- Hf7CeO16 in #1: r²SCAN (remark: signs depend on the cell's orientation) electro-optic tensor element r41 -0.44 pm/V, electro-optic tensor element r63 -0.43 pm/V, electro-optic tensor element r11 -0.43 pm/V, electro-optic tensor element r23 0.40 pm/V, electro-optic tensor element r22 0.27 pm/V, electro-optic tensor element r42 0.24 pm/V
- ZnMgTe2 in #31: r2SCAN and r2SCAN+rVV10 (remark: signs depend on the cell's orientation) electro-optic tensor element r33 2.83 pm/V, electro-optic tensor element r13 -1.62 pm/V, electro-optic tensor element r51 -1.53 pm/V, electro-optic tensor element r23 -1.29 pm/V, electro-optic tensor element r42 -1.21 pm/V
- stannite InZn2CuSe4: r²SCAN (remark: signs depend on the cell's orientation) electro-optic tensor element r63 -2.57 pm/V, electro-optic tensor element r41 -2.02 pm/V
- AuCaSrSb in #216: r2SCAN and r2SCAN+rVV10 (remark: signs depend on the cell's orientation) electro-optic tensor element r41 1.11 pm/V
- Ti3TeO8 in #1: r²SCAN (remark: signs depend on the cell's orientation) electro-optic tensor element r43 -1.70 pm/V, electro-optic tensor element r53 -1.26 pm/V, electro-optic tensor element r32 -1.22 pm/V, electro-optic tensor element r21 1.21 pm/V, electro-optic tensor element r23 -0.62 pm/V, electro-optic tensor element r12 -0.59 pm/V
- ReK2H9 in #189: r²SCAN (remark: signs depend on the cell's orientation) electro-optic tensor element r11 0.88 pm/V
- ZnInGaSe2S2 in C2: r²SCAN (remark: signs depend on the cell's orientation) electro-optic tensor element r22 0.27 pm/V, electro-optic tensor element r41 0.27 pm/V
- ullmannite-type IrBiS: r²SCAN (remark: signs depend on the cell's orientation) electro-optic tensor element r41 1.24 pm/V
- La5SrF17 in #1: r²SCAN (remark: signs depend on the cell's orientation) electro-optic tensor element r23 -0.98 pm/V, electro-optic tensor element r41 0.44 pm/V, electro-optic tensor element r42 -0.38 pm/V, electro-optic tensor element r51 -0.30 pm/V, electro-optic tensor element r43 0.20 pm/V, electro-optic tensor element r32 -0.18 pm/V
- BiGaPt2Zr2 in #122: r²SCAN (remark: signs depend on the cell's orientation) electro-optic tensor element r41 -1.58 pm/V, electro-optic tensor element r63 -1.52 pm/V
- AgAlSiSe4 in I-4: r2SCAN and r2SCAN+rVV10 (remark: signs depend on the cell's orientation) electro-optic tensor element r41 -2.94 pm/V, electro-optic tensor element r63 -2.37 pm/V, electro-optic tensor element r51 0.25 pm/V, electro-optic tensor element r13 0.22 pm/V
- ZrCaO3 in #161: r²SCAN (remark: signs depend on the cell's orientation) electro-optic tensor element r33 9.58 pm/V, electro-optic tensor element r51 1.44 pm/V, electro-optic tensor element r13 1.35 pm/V, electro-optic tensor element r22 -1.10 pm/V